{"formula": "YRhTeO6", "sg": "P-31c", "xc": "hybrid DFT (HSE06)", "calculated least direct gap [eV]": 4.20, "calculated band gap with spin-orbit coupling [eV]": 4.06, "calculated least direct gap with spin-orbit coupling [eV]": 4.17}
{"formula": "LiMgPSe4", "sg": "I-4", "xc": "r²SCAN+rVV10 shifted to the HSE06 gap", "refractive index at long wavelengths": 2.24, "electronic permittivity": 5.00, "refractive index at 589 nm": 2.35, "birefringence at long wavelengths": 0.111, "birefringence at 589 nm": 0.122, "Abbe number": 14}
{"formula": "Co1 Cu1 F6 K2", "sg": "P4/mmm", "xc": "r²SCAN+U", "plasma frequency [eV]": 1.49, "rms Fermi velocity [×10⁵ m/s]": 3.32, "resistivity times mean free path [×10⁻¹⁶ Ω m²]": 75.6, "lowest plasma frequency [eV]": 0.20, "highest plasma frequency [eV]": 1.82, "resistivity times mean free path along best axis [×10⁻¹⁶ Ω m²]": 50.8}
{"formula": "Ag1 Au1 Bi1 Se3", "sg": "P2₁/m", "xc": "r²SCAN+rVV10", "states at the Fermi level per eV per atom of its element (Ag 4d)": 0.41, "states at the Fermi level per eV per atom of its element (Bi 6s)": 0.070, "states at the Fermi level per eV per atom of its element (Bi 6p)": 0.10, "states at the Fermi level per eV per atom of its element (Au 5d)": 0.13, "states at the Fermi level per eV per atom of its element (Se 4p)": 0.69}
{"formula": "Ti5Nb2Au", "sg": "I4/mmm", "xc": "DFT (r2SCAN)", "magnetic moment [μB per atom]": 0.0}
{"formula": "K4 O19 S4 V2", "sg": "P1̄", "xc": "hybrid DFT (HSE06)", "calculated band gap [eV]": 3.4}
{"formula": "Br8 Pb2 Pu1 Tl1", "sg": "P2/m", "xc": "r²SCAN+rVV10", "magnetisation [T]": 0.13}
{"formula": "Al3 Au2 Y1", "sg": "P6/mmm", "xc": "DFT (r2SCAN)", "states at the Fermi level per eV per atom of its element (Y 4d)": 0.48, "states at the Fermi level per eV per atom of its element (Au 5d)": 0.055, "states at the Fermi level per eV per atom of its element (Al 3p)": 0.18}